A Ga atom (neighbours O at 1.92, 1.98, 1.99 and 2.02 Å; H at 1.61 Å; nearest metal Ga at 2.90 Å; 1.61 Å from the defect) at an O vacancy holding one H (charge -1; as H on metal; the missing O was bonded to 3 Ga; nearest metals Ga at 1.9 Å, Ga at 2.0 Å, Ga at 2.6 Å, Ga at 3.2 Å and Ga at 3.4 Å) in amorphous oxide of In and Ga in the atomic ratio 1:5 was studied in LAK on r2SCAN geometries (remark: such values missed their lab check; a learned potential made the glass; metals trap two of the electrons, and in HSE06 such forms are almost never as stable as charge +1; the sign means little, as η is near 1), where its quadrupole coupling C_Q of ⁷¹Ga equals 22.6 MHz and its field-gradient asymmetry η equals 0.94.

A Ga atom (bonded to 5 O; to 4 O without the defect; 3.38 Å from the defect) at an O vacancy holding one H (charge -1; as H on metal; the missing O was bonded to 2 In and 2 Zn; nearest metals Zn at 1.5 Å, Zn at 2.1 Å, In at 2.5 Å, In at 2.5 Å and In at 2.9 Å) in a-InGaZnO (In:Ga:Zn = 2:1:1) was studied in r2SCAN (remark: such values missed their lab check; a learned potential made the glass; it may ionize in a larger cell; metals trap two of the electrons, and in HSE06 such forms are almost never as stable as charge +1; includes a lasting rearrangement of the glass; the sign means little, as η is near 1), where its quadrupole coupling C_Q of ⁷¹Ga equals -16.4 MHz and its field-gradient asymmetry η equals 0.95.

Within LAK on r2SCAN geometries, a Ga atom (bonded to 4 O; 3.82 Å from the defect) at interstitial H (charge +1; as a hydroxyl; nearest metals Ga at 2.3 Å, Zn at 2.5 Å, Ga at 2.5 Å, Ga at 2.5 Å and Zn at 2.8 Å) in a-InGaZnO (In:Ga:Zn = 1:4:1) (remark: such values missed their lab check; a learned potential made the glass) is found to have a quadrupole coupling C_Q of ⁷¹Ga of 13.5 MHz.

Within HSE06 on r2SCAN geometries, a Ga atom (with a share of the trapped electrons; neighbours O at 1.94, 2.01 and 2.05 Å; nearest metal In at 2.68 Å; 1.8 Å from the defect) at an O vacancy holding one H (charge -1; as H on metal; the missing O was bonded to 1 In and 2 Ga; nearest metals Ga at 1.8 Å, Ga at 1.8 Å, In at 2.1 Å, Ga at 3.6 Å and Ga at 3.6 Å) in a-InGaZnO (In:Ga:Zn = 2:3:1) (remark: such values missed their lab check; a learned potential made the glass; it may ionize in a larger cell; metals trap two of the electrons, and in HSE06 such forms are almost never as stable as charge +1) is found to have a quadrupole coupling C_Q of ⁷¹Ga of -29.4 MHz and a field-gradient asymmetry η of 0.47.

Within r2SCAN, a Ga atom (with a share of the trapped electrons; neighbours O at 1.77, 1.83 and 1.84 Å; nearest metal Zn at 2.75 Å; 1.71 Å from the defect) at an O vacancy (charge 0; the missing O was bonded to 1 In, 1 Ga and 1 Zn; nearest metals In at 1.6 Å, Ga at 1.7 Å, Zn at 1.8 Å, In at 3.7 Å and Zn at 4.0 Å) in low-density a-InGaZnO$_{4}$ model with ρ = 4.75 g·cm⁻³ (remark: such values missed their lab check; a learned potential made the glass; the sign means little, as η is near 1) is found to have a quadrupole coupling C_Q of ⁷¹Ga of -23.5 MHz and a field-gradient asymmetry η of 0.90.

Within r2SCAN, a Ga atom (bonded to 5 O; 4.00 Å from the defect) at an O vacancy (charge 0; the missing O was bonded to 2 In and 2 Zn; nearest metals Zn at 1.6 Å, Zn at 1.7 Å, In at 1.9 Å, In at 2.6 Å and Ga at 3.4 Å) in a-InGaZnO (In:Ga:Zn = 2:1:2) (remark: such values missed their lab check; a learned potential made the glass; the sign means little, as η is near 1) is found to have a quadrupole coupling C_Q of ⁷¹Ga of -8.9 MHz and a field-gradient asymmetry η of 1.

Within LAK on r2SCAN geometries, a Ga atom (bonded to 5 O at 1.86 to 2.00 Å) in amorphous In-Ga-Zn oxide (In:Ga:Zn = 4:2:3) (defect-free, quenched sample 4) (remark: such values missed their lab check; a learned potential made the glass) is found to have a quadrupole coupling C_Q of ⁷¹Ga of 7.5 MHz.

Within r2SCAN, a Ga atom (bonded to 4 O at 1.80 to 1.87 Å) in a-InGaZnO (In:Ga:Zn = 1:3:2) (quenched sample no. 4, free of defects) (remark: such values missed their lab check; a learned potential made the glass) is found to have a quadrupole coupling C_Q of ⁷¹Ga of -10.8 MHz and a field-gradient asymmetry η of 0.79.

A Ga atom (bonded to 4 O; 3.18 Å from the defect) at interstitial H (charge -1; as H on metal; nearest metals In at 1.9 Å, In at 2.0 Å, Ga at 2.8 Å, Ga at 3.2 Å and In at 3.4 Å) in amorphous oxide of In and Ga in the atomic ratio 3:1 was studied in LAK on r2SCAN geometries (remark: such values missed their lab check; a learned potential made the glass; usually not the lowest form at this charge; the sign means little, as η is near 1), where its quadrupole coupling C_Q of ⁷¹Ga equals -17.8 MHz.

A Ga atom (bonded to 4 O at 1.80 to 1.88 Å) (the lower in coupling of 2 such) in amorphous In-Ga-Zn oxide (In:Ga:Zn = 10:1:1) (defect-free, quenched sample 4) was studied in LAK on r2SCAN geometries (remark: such values missed their lab check; a learned potential made the glass), where its quadrupole coupling C_Q of ⁷¹Ga equals -14.1 MHz.

A Ga atom (bonded to 4 O; 3.57 Å from the defect) at an O vacancy (charge 0; the missing O was bonded to 3 Ga; nearest metals Ga at 1.1 Å, Ga at 1.7 Å, Ga at 2.6 Å, Ga at 3.1 Å and Ga at 3.5 Å) in Ga$_{2}$O$_{3}$ in the amorphous phase was studied in r2SCAN (remark: such values missed their lab check; a learned potential made the glass), where its quadrupole coupling C_Q of ⁷¹Ga equals 17.3 MHz and its field-gradient asymmetry η equals 0.54.

Within LAK on r2SCAN geometries, a Ga atom (bonded to 5 O; 3.87 Å from the defect) at interstitial H (charge +1; as a hydroxyl; nearest metals Ga at 2.3 Å, Ga at 2.5 Å, Zn at 2.6 Å, In at 2.7 Å and Zn at 3.2 Å) in amorphous In-Ga-Zn oxide (In:Ga:Zn = 2:2:1) (remark: such values missed their lab check; a learned potential made the glass) is found to have a quadrupole coupling C_Q of ⁷¹Ga of -20.4 MHz.